First-principles data

## zinc blende GaP (F-43m)
PET-OMAD-S (machine-learned potential) results
vL (polycrystal): 5.774 km/s
polycrystalline shear wave velocity: 3.292 km/s
Debye temperature from elastic wave velocities: 400.6 K
measured: longitudinal speed of sound = 6.3 km/s, transverse speed of sound = 3.75 km/s, Debye temperature = 446 K (sphalerite)